Calculated properties

formula & space group & case & functional & remark & result & observed \\
\hline
CF2CO adsorbed on Ru(0001) & - & - & detailed balance with unit sticking on r2SCAN+rVV10//rev-vdW-DF2 & the same calculation in rev-vdW-DF2 missed its lab check on binding energies & log10 of the desorption rate constant in s⁻¹ (200 °C) -21.1; log10 of the desorption rate constant in s⁻¹ (300 °C) -14.2; log10 of the desorption rate constant in s⁻¹ (400 °C) -9.4 & - \\
intermediate in the aqueous cleavage of the Si-O bond of Si(CH3)3-OSi(OH)3 (a cluster model of a silylated oxide or low-k film) by HF2⁻ & - & 3 further explicit waters, etchant at 1 mol/L, associative path; at this point: adduct & B3LYP-D4/C-PCM & - & Si-O distance (bond to the leaving group) 1.983 Å; Si-F distance (new bond) 1.806 Å; angle between the new bond and the bond to the leaving group 178 degrees & - \\
monoclinic ZrO2 & P21/c & Ge on Zr's site next to interstitial O, in its lowest form at each charge & DFT-HSE06 & not checked against measurements & transition level above valence band (0/-2) 2.51 eV; pressure coefficient of the transition level's height above the valence band (0/-2) -26 meV/GPa; pressure coefficient of the transition level's depth below the conduction band (0/-2) 22 meV/GPa & - \\
OH-terminated amorphous Ta$_{2}$O$_{5}$ (4.7 OH nm⁻²) & - & full inhibitor layer of bis(dimethylamino)dimethylsilane (bound by SiMe2(NMe2)2 + H* → SiC4H12N* + C2H7N), 1.27 nm² cell, 3.1 molecules per nm² & r2SCAN+rVV10 & this method missed its lab check on layers' densities and losses; one patch of a glass that a learned potential made; the slab has a lower form & mean reaction energy per molecule -1.25 eV; reaction energy of putting back the most weakly held molecule -0.89 eV & - \\
two-atom system of uncharged Y and Nb in free space & - & lowest electronic state found, the interaction energy over the bare nuclei's repulsion & scalar-relativistic r2SCAN & not checked against measurements & screening function (0.8 Å apart) 0.0171; screening function (0.9 Å apart) 0.0121; screening function (1 Å apart) 0.00856; screening function (1.1 Å apart) 0.00596; screening function (1.2 Å apart) 0.00414; screening function (1.3 Å apart) 0.00284 & - \\
bare NiSi(010), in the setting Pnma, whose b is the shortest axis & - & F atom (bonded to Si of the surface; one of 3 alike) of reacted SF6 (split into F3S (on Ni) and 3 × F (on Si)), coverage 0.89 per nm² & RPBE ΔSCF on r2SCAN+rVV10 geometries & not checked against measurements; the thin slab distorts; the surface is metastable, as it has a lower form; other products may be lower & core-level F 1s binding-energy shift (relative to F bonded to S in gaseous SF6, after adding the adsorbate-free surface's work function) -5.07 eV & - \\
4H-SiC & P6$_{3}$mc, hexagonal & v$_{C}$–v$_{Si}$ center, 4H polytype, charge -1, spin 1/2, on the quasi-cubic site of C and the quasi-cubic site of Si, about Cs symmetry, nucleus: Si with 4 C at 1.78 to 1.91 Å, 3.69 Å from the atom with the most spin, mean of 2 alike & DFT-HSE06 & the isotropic part lacks core polarization & isotropic ²⁹Si hyperfine coupling a 4.97 MHz; axial ²⁹Si hyperfine coupling b (A∥ = a + 2b) -0.27 MHz & - \\
gaseous AlH(SiH3) & - & name: hydrido(silyl)aluminium & ωB97M-V//ωB97X-D3(BJ) & - & change in the cation's energy on relaxing from the neutral's geometry -0.86 eV; change in the anion's energy on relaxing from the neutral's geometry -0.47 eV & - \\
surface reaction Ti(NH$_{2}$)_ads → Ti(NH)_ads + H_ads on TiN(100), N/Ti termination & - & - & rev-vdW-DF2 & the barrier may be too low, as DFT didn't follow the whole path & N-H distance in the transition state (breaking bond) 1.41 Å; magnitude of the transition state's imaginary frequency (rigid slab) 1235 cm-1; net Bader charge on the adsorbate in the transition state 0.10 e; zero-point correction to the forward barrier -0.15 eV & - \\
gaseous MoOCl(NMe2)⁺ & - & doublet, cation of: chloro(dimethylamido)oxomolybdenum & ωB97X-D3(BJ) & - & Hirshfeld charge on the Mo atom 0.96 e; Hirshfeld charge on the O atom -0.22 e; Hirshfeld charge on the Cl atom -0.06 e; Hirshfeld charge on the dimethylamido ligand 0.32 e; Hirshfeld spin population on the Mo atom 1.04; Hirshfeld spin population on the O atom -0.01 & - \\
L21 ScCu$_{2}$In & - & - & r2SCAN with spin–orbit coupling + Boltzmann transport & the same calculation in r2SCAN missed its lab check & electron mean free path at 295 K, as ρλ over the phonon-limited resistivity 9.55 nm; current-weighted electron mean free path at 295 K 10.3 nm & - \\
Cu(acac)2 adsorbed on Al-terminated θ-CuAl2(001) precovered with 3.8 CH3 per nm² & - & 1.83 nm² cell, acac: acetylacetonate & r2SCAN+rVV10//rev-vdW-DF2 & the same calculation in rev-vdW-DF2 missed its lab check on clean surfaces; the surface itself rearranges; it may split as it lands; the search may have missed a lower arrangement of the layer & adsorption energy (negative if bound) -4.88 eV & - \\
OH-terminated amorphous SiO$_{2}$ (4.1 OH nm⁻²) & - & SiH3(NSi2H6) adsorbed, 1.45 nm² cell & transition-state theory on ωB97M-V//r2SCAN+rVV10 & not checked against measurements; one patch of a glass that a learned potential made; the slab has a lower form & Arrhenius activation energy of molecular desorption (250 °C) 0.66 eV; log10 of the rate constant of molecular desorption in s⁻¹ (150 °C) 9.4; log10 of the rate constant of molecular desorption in s⁻¹ (250 °C) 11.0; log10 of the rate constant of molecular desorption in s⁻¹ (350 °C) 12.0; log10 of the rate constant of molecular desorption in s⁻¹ (450 °C) 12.7 & - \\
3R-MoS$_{2}$ & R3m, rhombohedral & Y$_{Mo}$ & DD-RSH-CAM & - & distance from the Y atom to its nearest neighbour, S (charge -1) 2.59 Å; displacement of the Y atom from the lattice site (charge -1) 0.01 Å & - \\
clean copper (111) surface & - & reaction Ru(EtCp)2 → C14H17Ru* + H* (by C-H scission; Ru(EtCp)2 = bis(ethylcyclopentadienyl)ruthenium) at a full inhibitor layer of 1,3-dimethylimidazol-2-ylidene (bound by IMe → C5H7N2* + ½ H2; 3.4 per nm²), 1.48 nm² cell & r2SCAN+rVV10 & not checked against measurements; an unconfirmed saddle; the inhibitors move aside, over an unknown barrier & transition-state energy (relative to the separated reactants) 1.74 eV; activation barrier (from the adsorbed state) 2.47 eV; shift of the transition-state energy by the inhibitor (inhibited less uninhibited surface, each at its best site) 1.78 eV & - \\
BN & F-43m & O on N's site next to a vacancy of B, charge -2, atom: B with 1 O at 1.52 Å and 3 N at 1.55 to 1.57 Å, 1.5 Å from the defect & r2SCAN ΔSCF & such values missed their lab check, which had only other elements & core-level B 1s binding-energy shift (relative to the perfect crystal) -0.30 eV; initial-state part of the B 1s shift (relative to the perfect crystal) -0.43 eV; final-state (screening) part of the B 1s shift (relative to the perfect crystal) 0.13 eV & - \\
HfCp2Me2 adsorbed on bare β-Mo2N(001) & - & coverage 0.69 per nm², intact & vdW-DF2 & the same calculation in r2SCAN+rVV10 missed its lab check; partly dissociated, with a bond stretched by over 18%; the surface is metastable, as it has a lower form & adsorption energy (negative if bound) -0.35 eV & - \\
H-covered Si(111) with one adatom bound to each topmost Si & - & etch step (*Si)3Si• + CF4(g) → (*Si)3SiF + CF3(g) (the dangling bond taking F from CF4), 1.15 nm² cell & HSE06-D3(BJ)//r2SCAN+rVV10 with a ωB97M-V cluster correction & r2SCAN+rVV10 missed its lab check on barriers; semilocal DFT tends to lower or remove radicals' barriers & activation barrier (from the adsorbed state) 1.63 eV; transition-state energy (relative to the separated reactants) 1.52 eV; reverse barrier (from the adsorbed products) 1.87 eV; overall barrier (largest rise from any state to a later one, desorption included) 1.63 eV & - \\
gaseous CHF2I⁺ & - & doublet, cation of: difluoroiodomethane & ωB97X-D3(BJ) & - & Hirshfeld spin population on each F atom 0.00; Hirshfeld spin population on the I atom 1.00 & - \\
amorphous InGaZnO4 of low density (5.24 g/cm³) & - & Ga atom (bonded to 4 O; 3.78 Å from the defect) at an O vacancy holding one H (charge -1; as H on metal; the missing O was bonded to 1 In, 2 Ga and 1 Zn; nearest metals Zn at 1.6 Å, In at 2.0 Å, Ga at 2.3 Å, In at 3.2 Å and Ga at 3.4 Å) & DFT-r2SCAN & such values missed their lab check; a learned potential made the glass; it may ionize in a larger cell; metals trap two of the electrons, and in HSE06 such forms are almost never as stable as charge +1 & quadrupole coupling C_Q of ⁷¹Ga 13.8 MHz; field-gradient asymmetry η 0.59 & - \\
thermal atomic layer deposition of PtSi from sequential Pt(CH$_{3}$)$_{2}$(CO)$_{2}$ and SiH$_{3}$Cl pulses on the silicon-terminated PtSi(011) surface (lattice parameters b < a < c) & - & doses: 10 Pa for 2 s then 100 Pa for 10 s, with 5 s purges & a mean-field microkinetic model on optB88-vdW//rev-vdW-DF2 (worse than guessing on published processes) & this model missed its lab check; growth from the precursor alone may be false; the model has no sink for the precursor's carbon, so any that stays limits growth; some by-products' volatility is assumed; saturation is unsure, as dense layers rebuild the surface; unlimited, CVD-like growth from an endless supply of gas, with solid C favoured & net Pt growth per cycle (300 °C) 1.3 atoms/nm²; net Si growth per cycle (300 °C) 1.3 atoms/nm²; net Pt growth per cycle (400 °C) 9.6 atoms/nm²; net Si growth per cycle (400 °C) 9.6 atoms/nm² & - \\
amorphous MoO$_{3}$ with 4.1 OH/nm² (model of the native oxide on Mo) & - & reaction O-H* + hexyne → O-(hexyne·H)* (hexyne = 3-hexyne), 1.46 nm² cell & r2SCAN+rVV10 & one patch of a glass that a learned potential made & H-C distance at the transition state (a bond that the reaction forms) 1.10 Å; C-O distance at the transition state (a bond that the reaction forms) 2.24 Å; O-H distance at the transition state (a bond that the reaction breaks) 1.97 Å; lower bound on the transition state's imaginary frequency 133 cm-1; zero-point correction to the transition-state energy (relative to the separated reactants) 0.01 eV & - \\
amorphous Ga$_{2}$O$_{3}$ (a-Ga$_{2}$O$_{3}$) & - & nearest metal to an H on metal at an O vacancy holding two H (charge +2) & DFT-r2SCAN & such values missed their lab check; a learned potential made the glass & size of the quadrupole coupling C_Q of ⁷¹Ga (mean over 4 sites where that is Ga) 17.0 MHz; size of the quadrupole coupling C_Q of ⁷¹Ga (lowest of 4 sites where that is Ga) 11.5 MHz; size of the quadrupole coupling C_Q of ⁷¹Ga (highest of 4 sites where that is Ga) 27.8 MHz; scatter (1σ) of the size of the quadrupole coupling C_Q of ⁷¹Ga (over 4 sites where that is Ga) 7.3 MHz & - \\
WSi2 & I4/mmm & (101) surface, outer planes as cut: Si/Si/W/Si at depths of 0.0/1.0/2.0/3.0 Å, axes: 3.2 × 3.2 × 7.9 Å & rev-vdW-DF2 & not checked against measurements & work function 5.7 eV & WSi2 (I4/mmm): work function 4.7 eV (approximate mid-value of reported values) \\